Simulation summary

monoclinic ZrSi5N8 [Pm, #6]; DFT (PBEsol); me*: 1.09 m_e
hexagonal Al5C3N [P63/mmc, #194], ε_[0001] = -2%, uniaxial; DFT (PBEsol); me*: 0.34 m_e
anti-Ruddlesden-Popper Sr4Sb2O [I4/mmm]; DFT (PBEsol); me*: 0.21 m_e
HgZnS2 [P3m1]; DFT (PBE); me*: 0.06 m_e
tetragonal Al2NP [P-4m2, #115]; DFT (PBE); me*: 0.34 m_e
orthorhombic Pb2ZrSiO6 [Amm2, #38]; DFT (PBEsol); me*: 0.28 m_e
monoclinic RuSbS [P21/c, #14], ε_[010] = +1.5%, uniaxial; DFT (PBE) (remark: doubtful); me*: 0.68 m_e
monoclinic TaNbO5 [P2/m, #10], -0.75% (001) biaxial strain; DFT (PBEsol) (remark: doubtful); me*: 0.50 m_e
trigonal InGa3Se4 [P3m1, #156]; r²SCAN+D3(BJ); me*: 0.13 m_e
tetragonal Li5ClBr4 [I4/mmm, #139]; DFT (r2SCAN); me*: 0.38 m_e
YIn3O6 [R3]; r²SCAN+rVV10; me*: 0.28 m_e
tetragonal Ba2CeSnO6 [P4/mmm, #123]; DFT (PBEsol) (remark: doubtful); me*: 8.36 m_e